First-principles data

bare W(110), inhibitor layer of butyltrihydroxysilane (bound by Si(nBu)(OH)3 → SiC4H11O3* + ½ H2), 1.48 nm² cell
functional: optB88-vdW//r²SCAN+rVV10
remark: r2SCAN+rVV10 missed its lab check on layers' densities and losses; its electronic state is in doubt
differential adsorption reaction energy per molecule, 4 → 4.7 molecules/nm² (negative = exothermic): -2.80 eV
differential adsorption reaction energy per molecule, 4.7 → 5.4 molecules/nm² (negative = exothermic): -1.66 eV
differential adsorption reaction energy per molecule, 5.4 → 6.1 molecules/nm² (negative = exothermic): 1.09 eV

*AlClF2 → *AlClF + *F on the Al/Co-terminated CoAl(110) facet
functional: r²SCAN+rVV10//rev-vdW-DF2
remark: the same calculation in rev-vdW-DF2 missed its lab check; the slab's lower magnetic state isn't used
transition-state energy relative to the adsorbed reactant: 0.75 eV
saddle-point energy with respect to the gaseous reactant: -1.52 eV